Calculated properties

[harmonic transition-state theory on r2SCAN+rVV10//rev-vdW-DF2] splitting of surface-bound SiI₄ into surface-bound SiI₃ and one iodine adatom on the molybdenum/silicon-terminated (110) face of tetragonal MoSi₂ (remark: the same calculation in rev-vdW-DF2 missed its lab check on barriers; the barrier may be too low, as DFT didn't follow the whole path): 200 °C forward rate constant, log10(k/s⁻¹) = 9.2, 300 °C forward rate constant, log10(k/s⁻¹) = 9.8, 400 °C forward rate constant, log10(k/s⁻¹) = 10.2, 300 °C reverse rate constant per site at unit coverages, log10(k/s⁻¹) = 1.7, base-10 logarithm of the reactive sticking coefficient at 300 °C = 0.0
[harmonic transition-state theory on r2SCAN+rVV10//rev-vdW-DF2] SiH₂Cl₂* → SiHCl₂* + H* on Si-terminated IrSi(011) (b < a < c) with 19.1 Ir nm⁻² preadsorbed, 1.57 nm² surface supercell (remark: the same calculation in rev-vdW-DF2 missed its lab check on clean surfaces' barriers; the surface itself rearranges; it may split as it lands; the saddle is mainly another motion than the bond's breaking): 200 °C forward rate constant, log10(k/s⁻¹) = 11.6, 300 °C forward rate constant, log10(k/s⁻¹) = 11.7, 400 °C forward rate constant, log10(k/s⁻¹) = 11.8
[harmonic transition-state theory on r2SCAN+rVV10//rev-vdW-DF2] reaction RhCl(PF₃)₂* + Al* → Rh(PF₃)₂* + AlCl* on the Rh(211) surface (remark: the same calculation in rev-vdW-DF2 missed its lab check on barriers; a bond is so stretched that an adsorbate may be little more than its pieces; the barrier may be far too high, as the path may not begin at the reactant's lowest pose; the path may not begin at the reactant's pose; the slab's lower magnetic state isn't used; further bonds break past the saddle): log10 of the forward reaction rate per site in s⁻¹ at unit coverages and 200 °C = 4.0, log10 of the forward reaction rate per site in s⁻¹ at unit coverages and 300 °C = 5.5, log10 of the forward reaction rate per site in s⁻¹ at unit coverages and 400 °C = 6.5
[harmonic transition-state theory on rev-vdW-DF2] reaction Ir(MeCp)(chd)* + H* → Ir(chd)* + MeCpH* on Ir(211) precovered with 5.5 H per nm², 1.82 nm² cell, MeCpH: 1-methylcyclopentadiene, chd: 1,3-cyclohexadiene (remark: this method missed its lab check on clean surfaces' barriers; an adsorbate's ring lies on the surface, and has nearly left its metal; the barrier may be too low, as DFT didn't follow the whole path; a lower path may have been missed; may be too fast, as any rise to the separated fragments isn't counted): log10 of the forward reaction rate per site in s⁻¹ at unit coverages and 200 °C = 6.4, log10 of the forward reaction rate per site in s⁻¹ at unit coverages and 300 °C = 7.7, log10 of the forward reaction rate per site in s⁻¹ at unit coverages and 400 °C = 8.5